Calculated properties

With r2SCAN, we obtain for SnHgNa2S3Te (Cm) a mean distance from the Na site to its 4 nearest neighbours of 2.873 Å.

Calculations on Na2Ga2S2TeSe (Pm) with PBEsol yield a mean distance from the Na site to its 4 nearest neighbours of 2.860 Å.

Calculations on HgNa2SiS3Se (Cm) with HSE06 yield a mean distance from the Na site to its 4 nearest neighbours of 2.851 Å.